{"compound": "rock salt Zn0.67Mg0.33O with Ga on 4.17% of the cation sites and compensating vacancies on 2.08% of the cation sites", "system": "stress-free, one quasi-random Zn29Mg16Ga2O48 cell", "method": "r2SCAN+rVV10", "mean Bader net atomic charge on zinc [e]": 1.33, "mean Bader net atomic charge on magnesium [e]": 1.75, "mean Bader net atomic charge on gallium [e]": 1.96, "mean Bader net atomic charge on oxygen [e]": -1.47}
{"compound": "antipolar orthorhombic (Pbca) Hf0.5Zr0.5O2 with Zn on 3.12% of the cation sites and W on 3.12% of the cation sites", "system": "stress-free, one quasi-random Hf15Zr15ZnWO64 cell", "method": "r2SCAN+rVV10", "mean Bader net atomic charge on zinc [e]": 1.42, "mean Bader net atomic charge on hafnium [e]": 2.73, "mean Bader net atomic charge on zirconium [e]": 2.69, "mean Bader net atomic charge on tungsten [e]": 3.13, "mean Bader net atomic charge on oxygen [e]": -1.34}
{"compound": "Zn0.67Mg0.33O:Zr with compensating cation vacancies, layered hexagonal with the layers fixed flat, cation-site fractions 4.17% Zr and 4.17% vacant", "system": "zero stress, one Zn28Mg16Zr2O48 special quasirandom structure (SQS)", "method": "r2SCAN+rVV10", "mean Bader net atomic charge on zinc [e]": 1.30, "mean Bader net atomic charge on magnesium [e]": 1.74, "mean Bader net atomic charge on zirconium [e]": 2.57, "mean Bader net atomic charge on oxygen [e]": -1.45}